Computed values

alpha-Al2O3 [R-3c], Ge on Al's site next to Zn on Al's site, charge -1, spin 1/2, about C3 symmetry, nucleus: Al with 6 O at 1.85 to 2.00 Å, 3.56 Å from the atom with the most spin, mean of 3 alike | DD-PBE0 on HSE06 geometries (remark: this charge is never the stable one) | ²⁷Al nuclear quadrupole coupling constant (NQCC) -3.98 MHz | Voronoi spin population of the atom 0.002 electrons
wurtzite AlN, Ga_Al–Li_Al, charge 0, spin 1, about Cs symmetry, nucleus: Al with 4 N at 1.86 to 1.89 Å, 1.89 Å from the atom with the most spin, mean of 2 alike | DD-PBE0 on HSE06 geometries (remark: the sign means little, as η is near 1) | ²⁷Al nuclear quadrupole coupling constant (NQCC) 3.87 MHz
cubic diamond (C), Al_C–Al_C, charge +1, spin 1/2, about Cs symmetry, nucleus: Al with 6 C at 1.86 to 2.30 Å and 1 Al at 2.19 Å, part of the defect, 1.94 Å from the atom with the most spin | PBEsol on HSE06 geometries | ²⁷Al nuclear quadrupole coupling constant (NQCC) -13.0 MHz | Voronoi spin population of the atom 0.048 electrons
zircon (ZrSiO4), Al_Si–Al_Si, charge -1, spin 1/2, about Cs symmetry, nucleus: Al with 4 O at 1.73 Å, part of the defect, 3.3 Å from the atom with the most spin | PBEsol on HSE06 geometries (remark: this charge is never the stable one) | ²⁷Al nuclear quadrupole coupling constant (NQCC) -9.48 MHz | Voronoi spin population of the atom -0.002 electrons
monoclinic ZrO2, Al_Zr–Cl_O, charge +1, spin 1/2, on the O site with 3 Zr at a mean 2.09 Å, about C1 symmetry, nucleus: Al with 5 O at 1.81 to 2.04 Å and 1 Cl at 2.31 Å, part of the defect, 3.16 Å from the atom with the most spin | DD-PBE0 on HSE06 geometries (remark: this charge is never the stable one) | ²⁷Al nuclear quadrupole coupling constant (NQCC) -4.15 MHz | Voronoi spin population of the atom -0.001 electrons